| formula | symmetry | method | remark | result |
|---|---|---|---|---|
| CsCoSbCl6 | P312 | r2SCAN+U+rVV10 | - | local magnetic moment on Co 2.68 Bohr magnetons; local magnetic moment on Cl 0.03 Bohr magnetons |
| CaZnIn | Pnma | DFT (r2SCAN) | - | elastic tensor component C44 46.0 GPa; elastic tensor component C55 29.2 GPa; elastic tensor component C66 27.1 GPa |
| Sc8RuGa2 | C2/m | DFT (r2SCAN) | - | density of states at the Fermi level 0.70 per eV per atom |
| Na3La3ZrTe8 | R-3m | r2SCAN+rVV10 | - | ⟨V_Bader⟩(Na) 10.1 Å³; ⟨V_Bader⟩(La) 23.6 Å³; ⟨V_Bader⟩(Zr) 15.6 Å³; ⟨V_Bader⟩(Te) 50.4 Å³ |
| AgCoS2 | R-3m | DFT (r2SCAN) | - | first-neighbor distance r(Co–S) 2.25 Å; first-neighbor distance r(Ag–S) 2.38 Å |
| MnZr5N6 | C2/m | DFT (r2SCAN) | - | elastic tensor component C46 20.0 GPa |
| K4PaNp3S8 | R-3m | r2SCAN+rVV10 | - | atomic volume 26.5 Å³/atom |
| CdMnCr4Se8 | F-43m | DFT (r2SCAN) | - | electron effective mass mn* (density of states) 1.1 m₀; NC (300 K) 2.7e+19 per cm³; E(next same-spin CB) − E(lowest CB) 0.07 eV; exchange splitting between the conduction band minima of the two spin channels 0.37 eV; hole effective mass mp* 2.0 m₀; valence band DOS mass 2.7 m₀ |
| K3Tl3ZnF8 | R-3m | r2SCAN+SOC | - | hole-band spin splitting 0.00 meV; valence-band spin-splitting coefficient α 0.00 eV Å; CB spin splitting 0.00 meV; SOC-induced spin-splitting parameter α (conduction band) 0.00 eV Å |
| MnZr6Cl15 | Im-3m | r2SCAN+rVV10 | - | first-neighbor distance r(Mn–Zr) 2.45 Å; first-neighbor distance r(Zr–Cl) 2.55 Å |
| CaHoCuSe2S | Cmcm | hybrid DFT (HSE06) | 4f levels left out | theoretical smallest valence-to-conduction band separation at the same k-point 2.27 eV |
| CaAu2Al2 | P4/nmm | DFT (r2SCAN) | - | R(450 nm) 66 %; R(550 nm) 66 %; R(633 nm) 70 %; R(650 nm) 71 % |
| CaCuPtO4 | Imma | r2SCAN+U | - | ⟨V_Bader⟩(Ca) 13.4 Å³; ⟨V_Bader⟩(Cu) 10.4 Å³; ⟨V_Bader⟩(Pt) 12.9 Å³; ⟨V_Bader⟩(O) 13.0 Å³ |
| TaNbPt | Fmm2 | DFT (r2SCAN) | - | 5d orbital population per Ta atom (occupied states) 4.0; EF-referenced center of mass of the occupied Ta 5d partial DOS -2.19 eV; 4d orbital population per Nb atom (occupied states) 4.2; EF-referenced center of mass of the occupied Nb 4d partial DOS -2.06 eV; 5d orbital population per Pt atom (occupied states) 8.8; EF-referenced center of mass of the occupied Pt 5d partial DOS -4.00 eV |
| NbPt2Cu | P4/mmm | DFT (r2SCAN) | - | wavelength of the dip in reflectivity 420 nm; reflectivity at the dip 53 % |
| K3TlLa2O6 | C2/m | DFT (r2SCAN) | - | electron effective mass m* 0.73 m₀ |